DFT results

According to r2SCAN on HSE06 geometries, F on O's site in monoclinic ZrO2 (P21/c) (charge 0, spin 1/2, on the O site with 3 Zr at a mean 2.09 Å, about C1 symmetry, nucleus: Zr with 7 O at 2.07 to 2.29 Å, 3.32 Å from the atom with the most spin) (remark: hardly checked against measurements for such a metal; the orbital term is left out, and may be large; the isotropic part lacks core polarization; in a test radical the isotropic part was over 25% off the all-electron value) has an axial hyperfine parameter b of ⁹¹Zr (defined by A∥ = a + 2b) of -1.84 MHz.